r²SCAN run on Y2PSe in P4/mmm finished: resistivity at 300 K of a square wire 8 nm wide in r2SCAN = 29.8 μΩ cm, product of density and phonon-limited resistivity at 300 K = 88.6 μΩ cm g/cm³
r²SCAN run on Sc3PbN in Pm-3m finished: resistivity at 300 K of a square wire 8 nm wide in r2SCAN = 56.4 μΩ cm
r²SCAN run on hexagonal CaNiAsH2 in P-6m2 finished: resistivity at 300 K of a square wire 8 nm wide in r2SCAN = 30.8 μΩ cm
r²SCAN run on cubic LaRhH3 (lanthanum rhodium hydride) in Pm-3m finished: resistivity at 300 K of a square wire 8 nm wide in r2SCAN = 23.1 μΩ cm
r²SCAN run on cubic Sc3CdO (scandium cadmium oxide) in Pm-3m finished: resistivity at 300 K of a square wire 8 nm wide in r2SCAN = 36.6 μΩ cm
r²SCAN run on hexagonal Ti5Sn3O (titanium tin oxide) in P63/mcm finished: resistivity at 300 K of a square wire 8 nm wide in r2SCAN = 44.9 μΩ cm
r²SCAN run on tetragonal BaPtGe3 (barium platinum germanide) in I4mm finished: resistivity at 300 K of a square wire 8 nm wide in r2SCAN = 37.9 μΩ cm
r²SCAN run on ThS in Fm-3m finished: resistivity at 300 K of a square wire 8 nm wide in r2SCAN = 21.3 μΩ cm
r²SCAN run on RbRuP in P4/nmm finished: resistivity at 300 K of a square wire 8 nm wide in r2SCAN = 49.6 μΩ cm
r²SCAN run on InPb in P4/nmm finished: resistivity at 300 K of a square wire 8 nm wide in r2SCAN = 32.1 μΩ cm
r²SCAN run on tetragonal YbRu2As2 (ytterbium ruthenium arsenide) in I4/mmm finished: resistivity at 300 K of a square wire 8 nm wide in r2SCAN = 26.4 μΩ cm
r²SCAN run on tetragonal CaYTe2 (calcium yttrium telluride) in P4/mmm finished: resistivity at 300 K of a square wire 8 nm wide in r2SCAN = 41.3 μΩ cm
r²SCAN run on tetragonal Li-Sc-Ru-Al compound LiSc4Ru2Al in P4/mmm finished: resistivity at 300 K of a square wire 8 nm wide in r2SCAN = 19.3 μΩ cm
r²SCAN run on PbNbS2 in P63/mmc finished: resistivity at 300 K of a square wire 8 nm wide in r2SCAN = 25.0 μΩ cm
r²SCAN run on LiPt2Cu in Pmm2 finished: resistivity at 300 K of a square wire 8 nm wide in r2SCAN = 8.0 μΩ cm
r²SCAN run on ScGa2 in Imma finished: resistivity at 300 K of a square wire 8 nm wide in r2SCAN = 29.1 μΩ cm
r²SCAN run on Sc2SnC in P63/mmc finished: resistivity at 300 K of a square wire 8 nm wide in r2SCAN = 34.9 μΩ cm
r²SCAN run on LiHo2Ni2B6 in Cmmm finished: resistivity at 300 K of a square wire 8 nm wide in r2SCAN = 41.2 μΩ cm
r²SCAN run on orthorhombic Y-Cu-Zn compound YCuZn in Imm2 finished: resistivity at 300 K of a square wire 8 nm wide in r2SCAN = 40.0 μΩ cm
r²SCAN run on tetragonal ScAsTe in P4/nmm finished: resistivity at 300 K of a square wire 8 nm wide in r2SCAN = 51.8 μΩ cm
r²SCAN run on MoTc2Si in Fm-3m finished: resistivity at 300 K of a square wire 8 nm wide in r2SCAN = 43.6 μΩ cm
r²SCAN run on tetragonal Co-Cu-Be compound CoCuBe2 in P4/mmm finished: resistivity at 300 K of a square wire 8 nm wide in r2SCAN = 14.1 μΩ cm
r²SCAN run on orthorhombic HfTiZnB2 (hafnium titanium zinc boride) in Amm2 finished: resistivity at 300 K of a square wire 8 nm wide in r2SCAN = 28.5 μΩ cm
r²SCAN run on CuSe2 in Pa-3 finished: resistivity at 300 K of a square wire 8 nm wide in r2SCAN = 68.4 μΩ cm
r²SCAN run on tetragonal KCu10Se2 (potassium copper selenide) in P4/mmm finished: resistivity at 300 K of a square wire 8 nm wide in r2SCAN = 29.9 μΩ cm
r²SCAN run on hexagonal AlB2 (aluminum boride) in P6/mmm finished: resistivity at 300 K of a square wire 8 nm wide in r2SCAN = 12.5 μΩ cm
r²SCAN run on cubic Mg3Sb (magnesium antimonide) in Pm-3m finished: resistivity at 300 K of a square wire 8 nm wide in r2SCAN = 22.9 μΩ cm
r²SCAN run on tetragonal Li-Ga-Al compound LiGa2Al2 in I4/mmm finished: resistivity at 300 K of a square wire 8 nm wide in r2SCAN = 22.8 μΩ cm
r²SCAN run on trigonal YAl2C2 (yttrium aluminum carbide) in P-3m1 finished: resistivity at 300 K of a square wire 8 nm wide in r2SCAN = 20.8 μΩ cm
r²SCAN run on tetragonal Zr2Si2AsTe in P4/nmm finished: resistivity at 300 K of a square wire 8 nm wide in r2SCAN = 42.9 μΩ cm
r²SCAN run on CrB-type SrGe finished: resistivity at 300 K of a square wire 8 nm wide in r2SCAN = 40.6 μΩ cm
r²SCAN run on orthorhombic LaSiH in Cmcm finished: resistivity at 300 K of a square wire 8 nm wide in r2SCAN = 51.4 μΩ cm